## Ti2AlC (P63/mmc, #194), Bi on the Al site
optB86b-vdW on r2SCAN geometries results
remark: not checked against measurements
defect formation energy of dissolved Bi, chemical potentials fixed by bulk Bi and bulk Al: -0.20 eV

## Cu monomer at an A step (square microfacet) on Zn(0001)
transition-state theory on PBEsol with r2SCAN+rVV10's prefactor results
remark: the same calculation in r2SCAN+rVV10 missed its lab check on barriers; the adatom is metastable, as it's lower once it enters or rearranges the surface; only a scale, as the barrier is under 3 kT
single-path rate of adatom descent at the step via the hopping mechanism at 25 °C: 8.4e+11 s⁻¹
single-path rate of adatom descent at the step via the hopping mechanism at 100 °C: 9.9e+11 s⁻¹
single-path rate of adatom descent at the step via the hopping mechanism at 250 °C: 1.2e+12 s⁻¹
single-path rate of adatom descent at the step via the hopping mechanism at 400 °C: 1.3e+12 s⁻¹

## β-Si3N4(0001) with 6.0 NH2 and 6.0 NH per nm², etch step (*N)2(*NH)SiF + HF(g) → (*N)(*NH)SiF2 + *NH (HF breaking the Si-N back bond (to *N)), 1.50 nm² cell
transition-state theory on ωB97M-V//r2SCAN+rVV10 with a CCSD(T) cluster correction results
remark: r2SCAN+rVV10 missed its lab check on barriers
log10 of the rate in s⁻¹ at which a free site reacts over the barrier with the gas at 1 Torr, 250 °C: -5.6
log10 of the rate in s⁻¹ at which a free site reacts over the barrier with the gas at 1 Torr, 600 °C: -2.6
base-10 logarithm of the forward rate constant in s⁻¹ at 25 °C, with the adsorbed state as the initial state: -11.6
base-10 logarithm of the forward rate constant in s⁻¹ at 250 °C, with the adsorbed state as the initial state: -1.4
base-10 logarithm of the forward rate constant in s⁻¹ at 600 °C, with the adsorbed state as the initial state: 4.0

## wurtzite ZnO (P63mc), Al on Zn's site next to Cu on Zn's site, charge +1, Cs symmetry
r2SCAN meta-GGA results
⟨d(Al–O)⟩ over 4 O neighbors of the defect Al: 1.789 Å
total spin moment m_spin: 1 Bohr magnetons

## polar Pca2₁ phase of ZrO2 with 3.12 cat.% Si and 3.12 cat.% Ti, fully relaxed Zr30SiTiO64 supercell, one special quasi-random structure
r2SCAN+rVV10 results
remark: the polar phase is strongly distorted
cell volume normalised by the number of cation sites: 33.90 Å3
average polar distortion amplitude per anion, measured from the fluorite positions: 0.176 Å

## fluorinated monoclinic HfO2(001), with 7.6 bridging F per nm², Si atom (bonded to 3 H and Si; 2.7 Å above the adsorbate-free surface's top heavy atom) of intact adsorbed Si2H6, coverage 0.95 per nm²
r2SCAN ΔSCF on r2SCAN+rVV10 geometries results
remark: its lab check passed, but had no case like this; one of several forms of this termination; the surface is metastable, as it has a lower form
EB(Si 2p3/2) (adsorbate-free surface E_vac = 0, calibrated to one experimental line): 106.03 eV

## amorphous gallium zinc oxide with an atomic Ga:Zn ratio of 1:2, O atom (bonded to 2 Ga and 1 Zn; 3.81 Å from the defect) at an O vacancy (charge +2; the missing O was bonded to 1 Ga and 2 Zn; nearest metals Zn at 2.1 Å, Zn at 2.1 Å, Ga at 2.5 Å, Zn at 2.9 Å and Zn at 3.3 Å)
HSE06 on r2SCAN geometries results
remark: such values missed their lab check; a learned potential made the glass; includes a lasting rearrangement of the glass
¹⁷O quadrupole coupling constant (C_Q): 5.80 MHz

## complex of Hf(C2H5)(CH3O)3 with Zn(C2H5)(CH3O) formed when Hf(CH3O)4 and Zn(C2H5)2 exchange ligands in the gas phase, multiplicity = 1
r2SCAN-D4//ωB97X-D3(BJ) results
remark: not checked against measurements
relative enthalpy ΔH at 298 K (isolated reactants taken as zero): -57.3 kJ mol⁻¹